| Compound | Space group | System | Theory | Remark | Result |
|---|---|---|---|---|---|
| orthorhombic Ba3SnTi2O9 | Amm2 | - | MACE-MPA-0+D3(BJ) (machine-learned potential) | - | lowest optical phonon at the zone centre (negative if imaginary) 85.15 cm⁻¹ |
| tetragonal V3NbC4 | P4/mmm | - | GGA-PBE | - | volume 9.7 Å³ per atom |
| monoclinic Nb3WC2 | Cm | uniaxial [001] strain of -1% | SCAN | - | density of states within about 0.2 eV of the Fermi level 0.405 states/eV per atom |
| tetragonal TaTiAl2 | I4/mmm | - | PET-OMat-S (machine-learned potential) | without LO-TO splitting | top optical phonon 306 cm⁻¹ |
| monoclinic HfVO4 | Pc | - | HSEsol | - | net moment 0.17 μB per atom |
| tetragonal SrMgO2 | P4/mmm | - | r²SCAN+rVV10 | - | energy of formation -2.67 eV per atom |
| TaVO5 | P21/m | +1% uniaxial strain along [100], other dimensions held | GGA-PBEsol | - | mean distance to the nearest neighbour 1.797 Å; shortest distance from Ta to its first shell of neighbours 1.861 Å; longest distance from Ta to its first shell of neighbours 2.226 Å |
| Sc2BSi2 | I4/mmm | - | GGA-PBE | - | resistivity times mean free path, ρλ (along c) 10.97 10⁻¹⁶ Ω m² |
| hexagonal ReMoS2Se2 | P-6m2 | - | PET-OMat-S (machine-learned potential) | doubtful: it includes the strain energy of another functional's geometry | energy of formation -0.45 eV per atom |
| TaNb2V3N6 | Pm | - | GGA-PBEsol | - | shortest distance from Nb to its first shell of neighbours 2.104 Å; longest distance from Nb to its first shell of neighbours 2.224 Å |
| orthorhombic LuNbSi2 | Pmc2_1 | - | PET-OMAD-S (machine-learned potential) | - | lowest optical phonon at the zone centre (negative if imaginary) 97.74 cm⁻¹ |
| monoclinic SnGe2Si | Cm | R3m ordered phase, 25% dissimilar pairs | GGA-PBE | - | volume 26.0 Å³ per atom |